Calculated properties

According to rev-vdW-DF2, Br transfer from adsorbed SiH2Br to the Si/Ti-terminated C54-TiSi2(131) surface (unit cell with a < b < c) to give SiH2* and Br* has a transition-state Si–Br bond length for the bond being broken of 2.83 Å, an imaginary frequency of the transition state (magnitude, rigid slab) of 69 cm⁻¹, a q_Bader(ads) at the TS of -0.76 e and a zero-point energy contribution to the forward activation barrier of -0.01 eV.